CuFe2Mo3O12 (P-1), (101) surface, on: cation; r2SCAN+U; energy change upon H$_{2}$O adsorption on a metal or metalloid ion -0.76 eV; energy change upon NH$_{3}$ adsorption on a metal or metalloid ion -1.13 eV; ΔΔE_ads(H$_{2}$O − NH$_{3}$) at a metal/metalloid ion site 0.37 eV